Calculations on one He atom in Si32C16O48H32 supercell representing OSG (SiCOH) with one CH2 bridge per three oxygen bridges (at one cell's bottleneck, in a ring of 8 Si, 2 C and 6 O atoms, centred 2.17 Å from the nearest atom of the undisturbed glass, closest contact He to H 2.20 Å, at the transition state) with r2SCAN+rVV10 (remark: the glass is a bond-switching model) yield a harmonic wavenumber of the guest with the glass held still (highest mode) of 430 cm-1 and a harmonic wavenumber of the guest with the glass held still (2nd highest mode) of 260 cm-1.
With r2SCAN+rVV10, we obtain for one NH3 molecule in a-Si4O5N2 (at one cell's lowest site, centred 2.32 Å from the nearest atom of the undisturbed glass, closest contact N to Si 2.01 Å, at rest) (remark: a learned potential made the glass) a harmonic wavenumber of the guest with the glass held still (highest mode) of 3520 cm-1, a harmonic wavenumber of the guest with the glass held still (2nd highest mode) of 3510 cm-1, a harmonic wavenumber of the guest with the glass held still (3rd highest mode) of 3400 cm-1, a harmonic wavenumber of the guest with the glass held still (4th highest mode) of 1620 cm-1, a harmonic wavenumber of the guest with the glass held still (5th highest mode) of 1600 cm-1 and a harmonic wavenumber of the guest with the glass held still (6th highest mode) of 1310 cm-1.
Calculations on one Ar atom in compacted SiO2 glass (at one cell's bottleneck, in a ring of 10 Si and 10 O atoms, centred 1.99 Å from the nearest atom of the undisturbed glass, closest contact Ar to O 2.53 Å, at the transition state) with r2SCAN+rVV10 (remark: the glass is a bond-switching model) yield a harmonic wavenumber of the guest with the glass held still (highest mode) of 300 cm-1 and a harmonic wavenumber of the guest with the glass held still (2nd highest mode) of 170 cm-1.
Calculations on one NH3 molecule in non-crystalline sp² BN (at one cell's lowest site, centred 2.02 Å from the nearest atom of the undisturbed glass, closest contact N to B 1.62 Å, at rest) with r2SCAN+rVV10 (remark: the glass is a bond-switching model; for the intact gas, which may also react with the glass) yield a harmonic wavenumber of the guest with the glass held still (7th highest mode) of 890 cm-1, a harmonic wavenumber of the guest with the glass held still (8th highest mode) of 840 cm-1, a harmonic wavenumber of the guest with the glass held still (9th highest mode) of 500 cm-1, a harmonic wavenumber of the guest with the glass held still (10th highest mode) of 330 cm-1, a harmonic wavenumber of the guest with the glass held still (11th highest mode) of 270 cm-1 and a harmonic wavenumber of the guest with the glass held still (12th highest mode) of 250 cm-1.
Calculations on one CH4 molecule in porous OSG (SiCOH) network of composition Si27C18O45H54 with three Si atoms for every two methyl groups (at one cell's bottleneck, centred 2.71 Å from the nearest atom of the undisturbed glass, closest contact H to H 2.41 Å, at the transition state) with r2SCAN+rVV10 (remark: the glass is a bond-switching model; the gas only turns or shifts at the saddle; one of the path's saddles is unconfirmed, so the barrier may be too low; a lower path may be missing) yield a harmonic wavenumber of the guest with the glass held still (7th highest mode) of 1320 cm-1, a harmonic wavenumber of the guest with the glass held still (8th highest mode) of 1320 cm-1, a harmonic wavenumber of the guest with the glass held still (9th highest mode) of 1310 cm-1, a harmonic wavenumber of the guest with the glass held still (10th highest mode) of 210 cm-1 and a harmonic wavenumber of the guest with the glass held still (11th highest mode) of 140 cm-1.
Calculations on one NH3 molecule in amorphous Si36N22C28H54 (SiCN:H, [H] = 39 at.%) (at one cell's lowest site, centred 2 Å from the nearest atom of the undisturbed glass, closest contact N to H 1.90 Å, at rest) with r2SCAN+rVV10 (remark: the glass is a bond-switching model) yield a harmonic wavenumber of the guest with the glass held still (7th highest mode) of 400 cm-1, a harmonic wavenumber of the guest with the glass held still (8th highest mode) of 330 cm-1, a harmonic wavenumber of the guest with the glass held still (9th highest mode) of 240 cm-1, a harmonic wavenumber of the guest with the glass held still (10th highest mode) of 200 cm-1, a harmonic wavenumber of the guest with the glass held still (11th highest mode) of 130 cm-1 and a harmonic wavenumber of the guest with the glass held still (12th highest mode) of 110 cm-1.
With r2SCAN+rVV10, we obtain for one NH3 molecule in Si32P4O74 supercell representing PSG with Si/P = 8 (at one cell's lowest site, centred 2.25 Å from the nearest atom of the undisturbed glass, closest contact N to Si 1.98 Å, at rest) (remark: the glass is a bond-switching model) a harmonic wavenumber of the guest with the glass held still (highest mode) of 3530 cm-1, a harmonic wavenumber of the guest with the glass held still (2nd highest mode) of 3470 cm-1, a harmonic wavenumber of the guest with the glass held still (3rd highest mode) of 3340 cm-1, a harmonic wavenumber of the guest with the glass held still (4th highest mode) of 1660 cm-1, a harmonic wavenumber of the guest with the glass held still (5th highest mode) of 1600 cm-1 and a harmonic wavenumber of the guest with the glass held still (6th highest mode) of 1320 cm-1.
Calculations on one triplet O2 molecule in OSG network (SiCOH) of composition Si22C22O33H66 with as many CH3 groups as silicon atoms (at one cell's bottleneck, centred 2.02 Å from the nearest atom of the undisturbed glass, closest contact O to H 2.43 Å, at the transition state) with r2SCAN+rVV10 (remark: the glass is a bond-switching model; the search can miss sites where the gas takes an electron or reacts; a lower path may be missing) yield a harmonic wavenumber of the guest with the glass held still (highest mode) of 1630 cm-1, a harmonic wavenumber of the guest with the glass held still (2nd highest mode) of 160 cm-1, a harmonic wavenumber of the guest with the glass held still (3rd highest mode) of 130 cm-1, a harmonic wavenumber of the guest with the glass held still (4th highest mode) of 120 cm-1 and a harmonic wavenumber of the guest with the glass held still (5th highest mode) of 100 cm-1.
Calculations on one CO molecule in Si42C10O64 model of amorphous silicon oxycarbide containing 9 at.% carbon and no hydrogen (at one cell's bottleneck, in a ring of 7 Si and 7 O atoms, centred 2.31 Å from the nearest atom of the undisturbed glass, closest contact C to O 2.52 Å, at the transition state) with r2SCAN+rVV10 (remark: the glass is a bond-switching model; for the intact gas, which may also react with the glass) yield a harmonic wavenumber of the guest with the glass held still (highest mode) of 2160 cm-1, a harmonic wavenumber of the guest with the glass held still (2nd highest mode) of 280 cm-1, a harmonic wavenumber of the guest with the glass held still (3rd highest mode) of 270 cm-1, a harmonic wavenumber of the guest with the glass held still (4th highest mode) of 230 cm-1 and a harmonic wavenumber of the guest with the glass held still (5th highest mode) of 180 cm-1.
Calculations on one CH4 molecule in amorphous carbon hydrogenated to 36 at.% H (model composition C96H54) (at one cell's lowest site, centred 2.25 Å from the nearest atom of the undisturbed glass, closest contact H to H 1.80 Å, at rest) with r2SCAN+rVV10 (remark: the glass is a bond-switching model) yield a harmonic wavenumber of the guest with the glass held still (7th highest mode) of 1340 cm-1, a harmonic wavenumber of the guest with the glass held still (8th highest mode) of 1310 cm-1, a harmonic wavenumber of the guest with the glass held still (9th highest mode) of 1310 cm-1, a harmonic wavenumber of the guest with the glass held still (10th highest mode) of 410 cm-1, a harmonic wavenumber of the guest with the glass held still (11th highest mode) of 320 cm-1 and a harmonic wavenumber of the guest with the glass held still (12th highest mode) of 300 cm-1.
With r2SCAN+rVV10, we obtain for one NH3 molecule in amorphous SiBCN containing 8 atomic percent hydrogen (modeled as Si28B24N54C8H10) (at one cell's bottleneck, in a ring of 3 Si, 4 B, 1 C and 6 N atoms, centred 1.67 Å from the nearest atom of the undisturbed glass, closest contact H to N 1.84 Å, at the transition state) (remark: the glass is a bond-switching model; for the intact gas, which may also react with the glass; a lower path may be missing) a harmonic wavenumber of the guest with the glass held still (highest mode) of 3620 cm-1, a harmonic wavenumber of the guest with the glass held still (2nd highest mode) of 3530 cm-1, a harmonic wavenumber of the guest with the glass held still (3rd highest mode) of 3430 cm-1, a harmonic wavenumber of the guest with the glass held still (4th highest mode) of 1720 cm-1, a harmonic wavenumber of the guest with the glass held still (5th highest mode) of 1640 cm-1 and a harmonic wavenumber of the guest with the glass held still (6th highest mode) of 1110 cm-1.
With r2SCAN+rVV10, we obtain for one CO molecule in a-SiC:H with 42 at.% H (modeled as Si40C44H60) (at one cell's bottleneck, in a ring of 9 Si and 9 C atoms, centred 1.53 Å from the nearest atom of the undisturbed glass, closest contact C to H 1.86 Å, at the transition state) (remark: the glass is a bond-switching model; for the intact gas, which may also react with the glass; a lower path may be missing) a harmonic wavenumber of the guest with the glass held still (highest mode) of 2030 cm-1, a harmonic wavenumber of the guest with the glass held still (2nd highest mode) of 350 cm-1, a harmonic wavenumber of the guest with the glass held still (3rd highest mode) of 320 cm-1, a harmonic wavenumber of the guest with the glass held still (4th highest mode) of 240 cm-1 and a harmonic wavenumber of the guest with the glass held still (5th highest mode) of 200 cm-1.
Calculations on one NH3 molecule in borophosphosilicate glass with three B and two P to 14 Si (modelled as Si28B6P4O75) (at one cell's bottleneck, in a ring of 9 Si, 1 P and 10 O atoms, centred 2.12 Å from the nearest atom of the undisturbed glass, closest contact H to O 1.93 Å, at the transition state) with r2SCAN+rVV10 (remark: the glass is a bond-switching model; a lower path may be missing) yield a harmonic wavenumber of the guest with the glass held still (highest mode) of 3600 cm-1, a harmonic wavenumber of the guest with the glass held still (2nd highest mode) of 3590 cm-1, a harmonic wavenumber of the guest with the glass held still (3rd highest mode) of 3480 cm-1, a harmonic wavenumber of the guest with the glass held still (4th highest mode) of 1660 cm-1, a harmonic wavenumber of the guest with the glass held still (5th highest mode) of 1650 cm-1 and a harmonic wavenumber of the guest with the glass held still (6th highest mode) of 1160 cm-1.
With r2SCAN+rVV10, we obtain for one H2O molecule in amorphous SiOCN containing 11 atomic percent hydrogen (modeled as Si40O40N18C10H14) (at one cell's lowest site, centred 2.18 Å from the nearest atom of the undisturbed glass, closest contact O to H 2.04 Å, at rest) (remark: the glass is a bond-switching model; for the intact gas, which may also react with the glass) a harmonic wavenumber of the guest with the glass held still (7th highest mode) of 140 cm-1, a harmonic wavenumber of the guest with the glass held still (8th highest mode) of 100 cm-1 and a harmonic wavenumber of the guest with the glass held still (9th highest mode) of 70 cm-1.
With r2SCAN+rVV10, we obtain for one CH4 molecule in Si36O75H6 model of amorphous SiO2 with a 1:6 OH-to-Si ratio (at one cell's lowest site, centred 3 Å from the nearest atom of the undisturbed glass, closest contact H to O 2.53 Å, at rest) (remark: the glass is a bond-switching model) a harmonic wavenumber of the guest with the glass held still (highest mode) of 3180 cm-1, a harmonic wavenumber of the guest with the glass held still (2nd highest mode) of 3150 cm-1, a harmonic wavenumber of the guest with the glass held still (3rd highest mode) of 3110 cm-1, a harmonic wavenumber of the guest with the glass held still (4th highest mode) of 3010 cm-1, a harmonic wavenumber of the guest with the glass held still (5th highest mode) of 1560 cm-1 and a harmonic wavenumber of the guest with the glass held still (6th highest mode) of 1540 cm-1.
Calculations on one He atom in Si44N62H26 model of a-SiN:H with 20% hydrogen content (at one cell's bottleneck, in a ring of 10 Si and 10 N atoms, centred 1.69 Å from the nearest atom of the undisturbed glass, closest contact He to H 1.94 Å, at the transition state) with r2SCAN+rVV10 (remark: the glass is a bond-switching model) yield a harmonic wavenumber of the guest with the glass held still (highest mode) of 500 cm-1 and a harmonic wavenumber of the guest with the glass held still (2nd highest mode) of 210 cm-1.
With r2SCAN+rVV10, we obtain for one Ar atom in a-AlN (at one cell's lowest site, centred 1.99 Å from the nearest atom of the undisturbed glass, closest contact Ar to N 2.60 Å, at rest) (remark: a learned potential made the glass; bonds of the glass change) a harmonic wavenumber of the guest with the glass held still (highest mode) of 270 cm-1, a harmonic wavenumber of the guest with the glass held still (2nd highest mode) of 210 cm-1 and a harmonic wavenumber of the guest with the glass held still (3rd highest mode) of 170 cm-1.
With r2SCAN+rVV10, we obtain for one CO2 molecule in silicon (amorphous, hydrogenated, 10 at.% H, cell formula H12Si108) (at one cell's lowest site, centred 2.8 Å from the nearest atom of the undisturbed glass, closest contact O to Si 2.87 Å, at rest) (remark: a learned potential made the glass; for the intact gas, which may also react with the glass) a harmonic wavenumber of the guest with the glass held still (7th highest mode) of 140 cm-1, a harmonic wavenumber of the guest with the glass held still (8th highest mode) of 120 cm-1 and a harmonic wavenumber of the guest with the glass held still (9th highest mode) of 100 cm-1.
Calculations on one H2 molecule in amorphous Si46N32C26H28 (SiCN:H, [H] = 21 at.%) (at one cell's lowest site, centred 2.16 Å from the nearest atom of the undisturbed glass, closest contact H to H 2.15 Å, at rest) with r2SCAN+rVV10 (remark: the glass is a bond-switching model; for the intact gas, which may also react with the glass) yield a harmonic wavenumber of the guest with the glass held still (highest mode) of 4270 cm-1, a harmonic wavenumber of the guest with the glass held still (2nd highest mode) of 500 cm-1, a harmonic wavenumber of the guest with the glass held still (3rd highest mode) of 350 cm-1, a harmonic wavenumber of the guest with the glass held still (4th highest mode) of 290 cm-1 and a harmonic wavenumber of the guest with the glass held still (5th highest mode) of 140 cm-1.
Calculations on one H2O molecule in organosilicate glass (SiCOH) with CH3/Si = 1/3 (Si30C10O55H30 model) (at one cell's bottleneck, centred 1.86 Å from the nearest atom of the undisturbed glass, closest contact H to O 1.91 Å, at the transition state) with r2SCAN+rVV10 (remark: the glass is a bond-switching model) yield a harmonic wavenumber of the guest with the glass held still (7th highest mode) of 160 cm-1 and a harmonic wavenumber of the guest with the glass held still (8th highest mode) of 120 cm-1.
With r2SCAN+rVV10, we obtain for one H2 molecule in a-ZrO2 (at one cell's bottleneck, in a ring of 4 Zr and 4 O atoms, centred 0.8 Å from the nearest atom of the undisturbed glass, closest contact H to O 1.92 Å, at the transition state) (remark: a learned potential made the glass; bonds of the glass change; for the intact gas, which may also react with the glass) a harmonic wavenumber of the guest with the glass held still (highest mode) of 3910 cm-1, a harmonic wavenumber of the guest with the glass held still (2nd highest mode) of 1030 cm-1, a harmonic wavenumber of the guest with the glass held still (3rd highest mode) of 950 cm-1, a harmonic wavenumber of the guest with the glass held still (4th highest mode) of 780 cm-1 and a harmonic wavenumber of the guest with the glass held still (5th highest mode) of 670 cm-1.
Calculations on one N2 molecule in a-HfO2 (at one cell's bottleneck, in a ring of 5 Hf and 5 O atoms, centred 1.69 Å from the nearest atom of the undisturbed glass, closest contact N to O 2.11 Å, at the transition state) with r2SCAN+rVV10 (remark: a learned potential made the glass; bonds of the glass change; for the intact gas, which may also react with the glass; a lower path may be missing) yield a harmonic wavenumber of the guest with the glass held still (highest mode) of 2320 cm-1, a harmonic wavenumber of the guest with the glass held still (2nd highest mode) of 490 cm-1, a harmonic wavenumber of the guest with the glass held still (3rd highest mode) of 410 cm-1, a harmonic wavenumber of the guest with the glass held still (4th highest mode) of 280 cm-1 and a harmonic wavenumber of the guest with the glass held still (5th highest mode) of 250 cm-1.